First-principles data

* amorphous InGaZnO4 of low density (5.53 g/cm³), O atom (bonded to 3 In and 1 Zn; 2.57 Å from the defect) at an O vacancy holding two H (charge 0; as two H on metals; the missing O was bonded to 4 In; nearest metals In at 2.1 Å, In at 2.3 Å, In at 2.3 Å, In at 2.5 Å and Zn at 3.5 Å): HSE06 on r2SCAN geometries (remark: such values missed their lab check; a learned potential made the glass; the structure isn't a minimum in HSE06) nuclear quadrupole coupling constant C_Q of ¹⁷O 3.35 MHz